DFT results

compound & system & theory & remark & result \\
\hline
methylated amorphous SiO2 (a model of SiOCH), with 2.8 Si-CH3 and 1.4 OH per nm² & dicarbonyl(cyclopentadienyl)(ethyl)ruthenium adsorbed on a full inhibitor layer of (dimethylamino)trimethylsilane (bound by SiMe3(NMe2) + H* → SiC3H9* + C2H7N; 0.7 per nm²), 1.45 nm² cell & transition-state theory on HSE06-D3(BJ)//r2SCAN+rVV10 & not checked against measurements; one patch of a glass that a learned potential made; the slab may have a lower form; with estimated vibrations & Arrhenius activation energy of molecular desorption (250 °C) 0.59 eV; log10 of the rate constant of molecular desorption in s⁻¹ (150 °C) 10.9; log10 of the rate constant of molecular desorption in s⁻¹ (250 °C) 12.3 \\
CO$_{2}$ adsorbed on a β-Si$_{3}$N$_{4}$(0001) surface terminated with 6.0 NH$_{2}$ nm⁻² and 6.0 NH nm⁻² & undissociated, 0.67 molecules/nm² & r2SCAN+rVV10 & - & shortest nonbonded distance from adsorbate C to surface N 3.02 Å; largest change in C-O bond length on adsorption 0.003 Å \\
bare (111)-oriented copper surface & O atom (bonded to C, and to Cu of the surface; accepting an H bond from O) of intact adsorbed acetylacetone (enol), 1.14 nm⁻² coverage & PBEsol ΔSCF on r2SCAN+rVV10 geometries & not checked against measurements & core-level O 1s binding-energy shift (relative to O bonded to C in gaseous Hacac, after adding the adsorbate-free surface's work function) -1.06 eV \\
amorphous oxide with a metal composition of In:Ga:Zn = 3:1:2 & In atom (neighbours O at 2.09, 2.12, 2.15, 2.16 and 2.16 Å; nearest metal In at 3.17 Å; 5.38 Å from the defect) at an O vacancy (charge +1; the missing O was bonded to 1 In, 2 Ga and 1 Zn; nearest metals In at 1.8 Å, Ga at 2.1 Å, Zn at 2.1 Å, Ga at 2.2 Å and In at 3.8 Å) & LAK on r2SCAN geometries & not checked against measurements; a learned potential made the glass; it may ionize in a larger cell; the isotropic part lacks core polarization; this form is never the stable one in HSE06 & isotropic ¹¹⁵In hyperfine coupling 96.0 MHz; principal ¹¹⁵In hyperfine value (smallest in size) 95.0 MHz; principal ¹¹⁵In hyperfine value (middle in size) 95.0 MHz; principal ¹¹⁵In hyperfine value (largest in size) 99.0 MHz \\
HBr-mediated In–As bond scission in the InAs model cluster In(OH)$_{2}$(H$_{2}$O)-AsH$_{2}$ in water & 1 M pre-complexed etchant, +3 explicit H2O, new metal-ligand bond forms first & LC-ωPBE-D3(BJ)/SMD//B3LYP-D4 & this method missed its lab check; the change with temperature is unreliable; the metal has fewer neighbors than in many solids, so may react far more easily than its film; the metal may hold too few waters; ωB97M-V's barriers on metals are below measured ones & log10 of the Eyring rate per bond in s⁻¹ (80 °C, 1 mol/L of preassociated etchant) -0.2 \\
monoclinic P21/c Hf$_{0.5}$Zr$_{0.5}$O$_{2}$ with 12.5% cation-site La doping and 3.12% of O sites vacant for charge compensation & in-plane lattice fixed to the polar phase's (111) plane at +2% biaxial strain, most stable orientation of this phase, one Hf$_{14}$Zr$_{14}$La$_{4}$O$_{62}$ special quasirandom structure & r²SCAN & not checked against measurements & mean static permittivity (at fixed strain) 21.7; static permittivity normal to the film (at fixed strain, with its long axis at about 55° to the film's normal, its twofold axis at about 55° to the film's normal and the normal within its obtuse angle) 21.7; mean optical permittivity 4.73; lowest principal static permittivity (at fixed strain) 18.9; middle principal static permittivity (at fixed strain) 22.1; highest principal static permittivity (at fixed strain) 24.0 \\
gas-phase RhFCl fragmenting into RhCl and atomic fluorine & - & ωB97M-V//ωB97X-D3(BJ) & not checked against measurements & bond dissociation energy at 0 K 3.92 eV \\
amorphous oxide with a metal composition of In:Ga:Zn = 3:1:1 & metal with a share of the trapped electrons at an O vacancy holding one H (charge -1; with two electrons trapped on metals) & r2SCAN ΔSCF & not checked against measurements; a learned potential made the glass; without the cell's charged background, about 0.2 eV higher per unit of positive charge; most sites may ionize in a larger cell; some sites include a lasting rearrangement of the glass; most sites are probably less stable than at charge +1 & core-level Ga 2p binding-energy shift (relative to its element's mean in the defect-free film, mean over 5 sites where that is Ga) -0.42 eV; core-level Ga 2p binding-energy shift (relative to its element's mean in the defect-free film, lowest of 5 sites where that is Ga) -0.83 eV; core-level Ga 2p binding-energy shift (relative to its element's mean in the defect-free film, highest of 5 sites where that is Ga) -0.05 eV; core-level In 3d binding-energy shift (relative to its element's mean in the defect-free film, mean over 10 sites where that is In) -0.47 eV; core-level In 3d binding-energy shift (relative to its element's mean in the defect-free film, lowest of 10 sites where that is In) -0.98 eV; core-level In 3d binding-energy shift (relative to its element's mean in the defect-free film, highest of 10 sites where that is In) -0.11 eV \\
gas-phase reaction SnMe(NMe2)3 + HF → SnF(NMe2)3 + CH4 & - & r2SCAN-D4//PBE0-D3(BJ) & not checked against measurements & reaction enthalpy at 298 K -95.1 kJ/mol \\
Ti(C$_{2}$H$_{5}$)(CH$_{3}$)Cl$_{2}$(ads) → Ti(CH$_{3}$)Cl$_{2}$(ads) + C$_{2}$H$_{5}$(ads) on Al$_{3}$Ti(110) with Al termination & - & harmonic transition-state theory on r2SCAN+rVV10//rev-vdW-DF2 & the same calculation in rev-vdW-DF2 missed its lab check on barriers & log10 of the forward rate constant in s⁻¹ (200 °C) 8.0; log10 of the forward rate constant in s⁻¹ (300 °C) 9.1; log10 of the forward rate constant in s⁻¹ (400 °C) 9.8 \\
transition state of the gas-phase reaction NH3 + Si(OH)3(Si(OH)3) → SiH(OH)3 + Si(OH)3(NH2) & singlet path, step 1 of 2; second reactant: a molecular model of an oxygen vacancy, which is an Si-Si bond; surface modeled: silica & ωB97X-D3(BJ) & another of the model's groups binds in the highest saddle, which may lie too low & magnitude of the imaginary frequency 129 cm-1; H-O distance (additional bond between the two reactants) 1.72 Å; H-O Mayer bond order (additional bond between the two reactants) 0.13; total Hirshfeld charge on the first reactant's atoms 0.36 e \\
amorphous oxide with a metal composition of In:Ga:Zn = 2:1:2 & Zn atom (bonded to 4 O; 3.97 Å from the defect) at an O vacancy (charge 0; the missing O was bonded to 1 In, 1 Ga and 1 Zn; nearest metals Ga at 1.6 Å, Zn at 1.6 Å, In at 2.0 Å, In at 3.5 Å and Ga at 3.6 Å) & r²SCAN & such values missed their lab check; a learned potential made the glass & quadrupole coupling C_Q of ⁶⁷Zn 15.2 MHz; field-gradient asymmetry η 0.57 \\